First-principles data

WC predicts that CaCdZn₂O₄ (space group Amm2) (remark: doubtful: it includes the strain energy of another functional's geometry) has a formation energy of -1.81 eV/atom.

PBE gives Pb₂RuNbO₆ (space group P4/mcc) a largest atomic spin magnetic moment of 0.608 μB and a total energy with respect to the I4/m-ordered phase of 13.83 meV per atom.

LDA predicts that CoVSe₄ (space group Cmmm) (under 2.5 GPa pressure) has a density of states N(E) averaged over approximately E_F ± 0.2 eV of 0.758 states/eV per atom.

r2SCAN gives RbNa₃Mn₂F₁₂ (space group P-4m2) a net spin moment of 0.33 μB per atom.

WC predicts that chalcopyrite ZnSnP2 (space group I-42d) has a mean atomic volume of 22.3 A^3/atom.

PBE+D3(BJ) gives Hf3S4Se2 (space group P-3m1) (+0.5% biaxial strain in the (0001) plane) a calculated energy band gap of 0.56 eV.

PBE+SOC gives a sheet of WSSe (-1% biaxial strain in its plane) a total energy per atom referenced to zero strain of 3.186 meV per atom and an average in-plane stress (tensile positive) of -1.654 N/m.

PET-OMat-S (machine-learned potential) gives RuTiS₄ (space group Cmmm) a modulus of rigidity (Hill average) of 25.34 GPa, an E_Hill of 69.75 GPa, a Voigt-Reuss-Hill Poisson ratio ν_VRH of 0.377, a longitudinal acoustic velocity (polycrystalline average) of 5.583 km s⁻¹, a transverse sound velocity v_t of the polycrystalline aggregate of 2.485 km s⁻¹ and a Debye characteristic temperature from elastic data of 314.5 K.

r2SCAN predicts that an ultrathin sheet of Hf₂TiSe₆ (uniaxial strain ε_xx = -1%, x ∥ shortest lattice vector) has a lateral strain ε_lat (in-plane) of 0.202 %.

LAK gives zirconium germanate (ZrGeO₄) (space group P-4m2) a conduction-band effective mass of 0.31 m_0.

PBE predicts that PbSrZr₂O₆ (space group P4/mmm) (under 12 GPa pressure) has a volume strain ε_V of -6.510 %.

LDA predicts that Pb₅Se₂Te₃ (space group C2/m) (+1% isotropic strain within the (001) plane) (remark: doubtful: the gap is so narrow that the bands may be inverted) has a harmonic average of the effective mass of holes over crystal directions of 0.078 m_0.